{"compound": "methyl-functionalized amorphous SiO2 (model of SiOCH) with 2.8 Si-CH3/nm² and 1.4 OH/nm²", "system": "reaction O-H* + Ru(EtCp)2 → O-Ru(EtCp)* + EtCpH (Ru(EtCp)2 = bis(ethylcyclopentadienyl)ruthenium), 1.45 nm² slab cell, gas phase at 10 Pa", "method": "transition-state theory on ωB97M-V//r2SCAN+rVV10", "remark": "r2SCAN+rVV10 missed its lab check on sticking probabilities; a higher saddle may lie on the way; one patch of a glass that a learned potential made; the product can fall back, so it assumes a further step that takes 1 s; the slab may have a lower form", "log10 of the net rate per site in s⁻¹, ignoring competing reactions (150 °C)": -19.5, "log10 of the net rate per site in s⁻¹, ignoring competing reactions (250 °C)": -15.1, "log10 of the net rate per site in s⁻¹, ignoring competing reactions (350 °C)": -12.5, "log10 of the net rate per site in s⁻¹, ignoring competing reactions (450 °C)": -10.9}